Calculated properties

r2SCAN+rVV10 run on a single Pb adatom on graphene finished: d_min(adatom–C) at the lowest-energy adsorption site = 2.86 Å, height above the topmost atom of the clean surface at the most stable adsorption site = 2.90 Å, Bader charge at the preferred adsorption site = 0.14 e, abs(μ_spin) on the adatom (Hirshfeld, lowest site) = 1.62 Bohr magnetons